ωB97M-V//ωB97X-D3(BJ) predicts that the gas-phase dissociative ionization e⁻ + MoO2(NH2)(iPr-amd) → MoO2(NH2) + iPr-amd⁺ (rearranged) + 2 e⁻ (iPr-amd: N,N'-diisopropylacetamidinato) (remark: not checked against measurements) has a thermodynamic threshold energy at 0 K of 9.24 eV.
CCSD(T)//ωB97X-D3(BJ) predicts that the gas-phase dissociative electron attachment e⁻ + WCp(NO) → W(NO) + Cp⁻ (remark: not checked against measurements; some of this molecule's thresholds have a large triples correction; a ground state's spin is unsure) has a thermodynamic threshold energy at 0 K of 2.52 eV.